Calculated properties

GGA-PBEsol run on β-Si₃N₄(0001) with NH₂ and NH coverages of 6.0 and 6.0 nm⁻², band of the symmetric Si-C stretch of CH3 bonded to Si (mixed with the rock of CH3 bonded to Si; 2 modes per cell) at the reacting site after the step N-H* + SiMe3(NMe2) → N-SiMe2(NMe2)* + CH4, 1.5 nm² cell (remark: the product may have lower forms) finished: mean length of the stretching bonds = 1.876 Å